We ran OFR2 on Au$_2$Co$_2$TeO$_6$ [C2/m] (+3% equibiaxial strain in (010)) and found that its density of states within about 0.4 eV of the Fermi energy is 0.137 states/eV per atom, its spin polarisation near the Fermi level is -39.51 % and its highest spin magnetic moment among all atomic sites is 2.595 μB. When CrWN$_2$ [Pmm2] (-0.8% equibiaxial strain in (001)) is calculated with DFT (PBEsol), the computed bandgap is 0.00 eV. We ran DFT (r2SCAN) on Ba2SrMoO6 [Fm-3m] and found that its Poisson's ratio from the Hill-averaged bulk and shear moduli is 0.339. We ran HSE12 on BaAg$_2$GeS$_3$Se [P2$_1$] and found that its computed bandgap is 1.91 eV.